Simulation summary

Si (silicon), Se(Si)–Sb(Si) complex, charge 0, spin 1/2, about C3v symmetry, nucleus: Si with 3 Si at 2.33 to 2.34 Å and 1 Se at 2.42 Å, with the most spin, mean of 3 alike by HSE06 (remark: probably depends on the cell's size; the isotropic part lacks core polarization) -> principal ²⁹Si hyperfine value (smallest in size) -11.1 MHz, principal ²⁹Si hyperfine value (middle in size) -11.3 MHz, principal ²⁹Si hyperfine value (largest in size) -44.3 MHz
4H-silicon carbide, Mo(Si) defect, 4H polytype, charge -1, spin 3/2, on the quasi-cubic site of Si, about Cs symmetry, nucleus: Si with 4 C at 1.85 to 1.91 Å, 3.16 Å from the atom with the most spin, mean of 2 alike by HSE06 (remark: the isotropic part lacks core polarization) -> principal ²⁹Si hyperfine value (smallest in size) -14.2 MHz, principal ²⁹Si hyperfine value (middle in size) -14.8 MHz, principal ²⁹Si hyperfine value (largest in size) -16.8 MHz
β-silicon nitride, Ti(Si)–Si(N) complex, charge 0, spin 1/2, on the N site with 3 Si at a mean 1.73 Å, about Cs symmetry, nucleus: Si with 4 N at 1.71 to 1.75 Å, 3.48 Å from the atom with the most spin, mean of 2 alike by HSE06 (remark: the isotropic part lacks core polarization) -> principal ²⁹Si hyperfine value (smallest in size) -11.6 MHz, principal ²⁹Si hyperfine value (middle in size) -11.9 MHz, principal ²⁹Si hyperfine value (largest in size) -14.3 MHz